DFT results

Sc2S3 in Fddd, (001) surface, 16.4 Å film by PBEsol -> surface energy γ 0.60 J m⁻²
LaAu<sub>2</sub> in Imma, (110)-oriented surface, slab thickness = 7.8 Å by PBEsol -> surface energy γ 1.10 J m⁻²
Ba<sub>3</sub>La<sub>4</sub>O<sub>9</sub> in R3, point defect P<sub>O</sub> (site 3 of 3), substitution level 1/18 by r2SCAN+D3(BJ)-ATM -> net spin magnetic moment per cell 1 Bohr magnetons, largest atomic spin magnetic moment 0.624 Bohr magnetons
Hf<sub>2</sub>Ta<sub>4</sub>Si<sub>3</sub>Ge in Amm2 by AM05 (remark: doubtful: it includes the strain energy of another functional's geometry) -> E<sub>f</sub> -0.68 eV/atom